First-principles data

HLE17 predicts that monoclinic Hf3S5Se [#8] (+0.75% shear strain between [010] and [100]) has a hole conductivity effective mass (directional harmonic mean) of 0.409 m₀.

r2SCAN+rVV10 gives WOBr2I2 [P1] (remark: doubtful) a hole conductivity effective mass (directional harmonic mean) of 1.254 m₀.

rSCAN predicts that rhombohedral RbAgF6 [#166] has a hole conductivity effective mass (directional harmonic mean) of 4.329 m₀.

r2SCAN+rVV10 predicts that triclinic C8H7ClO2Ru [#2] (at 2 GPa) (remark: doubtful) has a hole conductivity effective mass (directional harmonic mean) of 3.975 m₀.

LDA predicts that orthorhombic As2Se3 [#62] has a hole conductivity effective mass (directional harmonic mean) of 0.735 m₀.

r2SCAN+D3(BJ) gives trigonal W3S2Se2Te2 [#156] (at 1.5 GPa) a hole conductivity effective mass (directional harmonic mean) of 0.885 m₀.

TASK predicts that tetragonal Rb2LiAuH6 [#139] (+0.5% uniaxial strain along [100]) (remark: doubtful) has a hole conductivity effective mass (directional harmonic mean) of 1.097 m₀.

r2SCAN+D3(BJ) gives orthorhombic K2TlPO4 [#44] (+1.5% biaxial strain in the (001) plane, other dimensions held) (remark: doubtful) a hole conductivity effective mass (directional harmonic mean) of 1.549 m₀.

HLE16 gives monoclinic C3FN [#11] (at 3 GPa) (remark: doubtful) a hole conductivity effective mass (directional harmonic mean) of 4.096 m₀.

TASK predicts that C6H9BrN2Se2 [C2/c] (remark: doubtful) has a hole conductivity effective mass (directional harmonic mean) of 3.623 m₀.

WC predicts that SiP2O7 [P63/m] (+2% biaxial strain in the (0001) plane, other dimensions held) (remark: doubtful) has a hole conductivity effective mass (directional harmonic mean) of 1.792 m₀.

LDA gives Al2GaSe3 [C2/m] a hole conductivity effective mass (directional harmonic mean) of 0.730 m₀.

r²SCAN gives orthorhombic ordered Cd0.5Hg0.5S [#33] (+0.75% biaxial strain in the (001) plane) a hole conductivity effective mass (directional harmonic mean) of 0.249 m₀, a strain energy per atom of 0.819 meV atom⁻¹ and a mean in-plane stress (negative in compression) of 0.681 GPa.

r²SCAN predicts that Cs2La2OSe3 [P3m1] has a hole conductivity effective mass (directional harmonic mean) of 1.120 m₀.

GLLB-SC predicts that tetragonal Cd2GeTe4 [#121] has a hole conductivity effective mass (directional harmonic mean) of 0.305 m₀.

HSE06 predicts that orthorhombic SrAgAs [#71] (remark: doubtful: the gap is so narrow that the bands may be inverted) has a hole conductivity effective mass (directional harmonic mean) of 0.172 m₀.

HSE06 predicts that tetragonal ordered Si0.5Ge0.5O2 [#82] (+3.6% shear strain between [100] and [001]) (remark: doubtful: two programs disagree under PBEsol) has a hole conductivity effective mass (directional harmonic mean) of 5.663 m₀.

PBEsol gives BaBe2ZnB2O6F2 [P-3] (at 2 GPa) (remark: doubtful) a hole conductivity effective mass (directional harmonic mean) of 2.143 m₀.

PBEsol predicts that beta-WO3 [#60] (+1.2% uniaxial strain along [001]) (remark: doubtful) has a hole conductivity effective mass (directional harmonic mean) of 2.132 m₀.

LDA predicts that trigonal ordered Hg0.25Mg0.75Se0.75Te0.25 [#156] (remark: doubtful: the gap is so narrow that the bands may be inverted) has a hole conductivity effective mass (directional harmonic mean) of 0.152 m₀.

r2SCAN+rVV10 predicts that triclinic NiTa2Cl12 [#2] (-2.4% uniaxial strain along [100]) (remark: doubtful) has a hole conductivity effective mass (directional harmonic mean) of 3.769 m₀.

r²SCAN predicts that orthorhombic BaPb4S5 [#71] (remark: doubtful) has a hole conductivity effective mass (directional harmonic mean) of 0.290 m₀.

rVV10 gives Mg2ZrHfN4 [P2/m] a hole conductivity effective mass (directional harmonic mean) of 0.482 m₀.

r2SCAN+D3(BJ) predicts that monoclinic TeAsI [#11] has a hole conductivity effective mass (directional harmonic mean) of 0.650 m₀, a shear modulus (VRH average) of 10.61 GPa, a Hill Young's modulus EH of 27.13 GPa, a relative energy vs. the P3m1 polymorph of -1.19 meV atom⁻¹ and an isotropic Poisson ratio (VRH) of 0.278.

PBEsol gives rhombohedral In3ScO6 [#148] (remark: doubtful) a hole conductivity effective mass (directional harmonic mean) of 2.102 m₀.

AK13 gives rhombohedral CsAlS2 [#166] a hole conductivity effective mass (directional harmonic mean) of 0.980 m₀.

optB88-vdW predicts that α-PbO2-type SnO2 [#60] (-4.5% biaxial strain in the (100) plane, other dimensions held) has a hole conductivity effective mass (directional harmonic mean) of 1.477 m₀.

HSE06 gives AuInGeSe2S2 [C2] (remark: doubtful) a hole conductivity effective mass (directional harmonic mean) of 0.423 m₀.

vdW-DF-cx predicts that monoclinic C6Cl4S4 [#14] (+1.2% uniaxial strain along [001]) has a hole conductivity effective mass (directional harmonic mean) of 3.047 m₀.

LDA+U gives MgVO3 [Cmcm] (-2% biaxial strain in the (010) plane) a hole conductivity effective mass (directional harmonic mean) of 5.657 m₀ and a highest spin magnetic moment among all atomic sites of 1.045 μB.

PBEsol predicts that rhombohedral LaMgPS [#166] has a hole conductivity effective mass (directional harmonic mean) of 0.583 m₀, a shear modulus (VRH average) of 28.88 GPa, a Hill Young's modulus EH of 75.41 GPa, an elastic constant C11 of 100.9 GPa and an elastic constant C12 of 56.30 GPa.

r²SCAN gives spinel CdIn2O4 [#227] (at 4 GPa) (remark: doubtful) a hole conductivity effective mass (directional harmonic mean) of 1.719 m₀.